a free-standing (101) film of 6 cation layers cut from anatase (I41/amd) TiO2, 2×1 cell, bare, doped with 2 Dy for Ti and 1 O vacancy per 39 Å² cell, dopants in the second cation layer by one-shot HSE06 on r²SCAN+rVV10 orbitals and geometries (remark: the same calculation in r2SCAN+rVV10 missed its lab check) → segregation energy of dysprosium relative to the middle of the film, negative if favourable -0.201 eV per Dy
a free-standing (001) film of 6 cation layers cut from monoclinic (P21/c) HfO2, 2×1 cell, bare, doped with 2 Dy for Hf and 1 O vacancy per 53 Å² cell, dopants in the second cation layer by one-shot HSE06 on r²SCAN+rVV10 orbitals and geometries (remark: the same calculation in r2SCAN+rVV10 missed its lab check; includes a lasting rearrangement of the host) → segregation energy of dysprosium relative to the middle of the film, negative if favourable -0.324 eV per Dy
a free-standing (101) film of 6 cation layers cut from tetragonal (P42/nmc) Hf0.5Zr0.5O2, indexed on a 3.6 × 3.6 × 5.2 Å cell, Hf and Zr in alternate planes, bare, doped with 2 Dy for Hf and 1 O vacancy per 45 Å² cell, dopants in the outermost cation layer by r²SCAN on r²SCAN+rVV10 geometries (remark: the same calculation in r2SCAN+rVV10 missed its lab check; the doped film is only metastable; the doped film is only metastable with the dopants in the middle; includes a rearrangement of a face with the dopants in the middle) → segregation energy of dysprosium relative to the middle of the film, negative if favourable -0.609 eV per Dy